{"compound": "coloradoite (HgTe)", "system": "+2% uniaxial strain along [111], other dimensions held", "method": "r2SCAN meta-GGA", "⟨dNN⟩ [Å]": 2.863, "min. Hg–1NN distance [Å]": 2.863, "longest center-to-vertex distance in the Hg coordination polyhedron [Å]": 2.873}